Simulation summary

[r2SCAN] amorphous form of InGaZnO₄, Zn atom (bonded to 4 O; 3.57 Å from the defect) at interstitial H (charge -1; as H on metal; nearest metals In at 1.8 Å, In at 2.0 Å, Ga at 3.0 Å, Ga at 3.0 Å and In at 3.1 Å) (remark: not checked against measurements; a learned potential made the glass; usually not the lowest form at this charge; includes a lasting rearrangement of the glass; without the cell's charged background, about 0.2 eV higher per unit of positive charge; with the core hole its sign may differ): initial-state Zn 1s binding-energy shift (relative to its element's mean in the defect-free film) = -0.41 eV, initial-state Zn 1s binding-energy shift (relative to the same atom without the defect) = 0.00 eV